{"compound": "the first transition state in the aqueous cleavage of the Ti-N bond of Ti(OOH)(OH)2-NHTi(OH)3 (a cluster model of titanium nitride in peroxide) by HF with H3O⁺", "system": "3 further explicit waters, etchant at 1 mol/L, its parts already together, a path on which the metal first binds the new group; at this point: Ti-F forms", "method": "B3LYP-D4/C-PCM", "internuclear distance of the scissile Ti–N bond to the leaving group [Å]": 2.033, "imaginary frequency magnitude [1/cm]": 80, "length of the forming Ti–F bond [Å]": 3.027, "bond angle between the attacking and departing groups [deg]": 76}
{"compound": "Rh", "space_group": "Fm-3m", "system": "Ti_Rh + N_i defect complex, supercell with 108 lattice sites", "method": "DFT-r2SCAN", "Ti–N interatomic distance (most energetically favourable geometry identified) [Å]": 2.03}
{"compound": "the gas-phase protolysis Ti(CH3)Cl3 + (CH3)2NNH2 → Ti(CH3N(CH3)NH)(CH3)Cl2 + HCl", "method": "ωB97X-D3(BJ)", "interatomic distance R(Ti-N) of the newly created bond in the first product [Å]": 1.85, "MBO of the newly formed Ti–N bond in product 1": 1.34, "q_Ti (Hirshfeld, product 1) [e]": 0.43, "length of the newly formed H–Cl bond in the second product [Å]": 1.28, "Mayer bond order of the new H-Cl bond in the second product": 0.99}
{"compound": "the second intermediate in the aqueous cleavage of the Ti-N bond of TiF3-NH2 (a cluster model of the oxidised surface of a nitride of Ti) by H2O2 (keeping its O-O bond)", "system": "3 further explicit waters, etchant at 1 mol/L, a path on which the metal first binds the new group; at this point: with the bond whole and a new group other than water on the metal", "method": "B3LYP-D4/C-PCM", "internuclear distance of the scissile Ti–N bond to the leaving group [Å]": 2.215}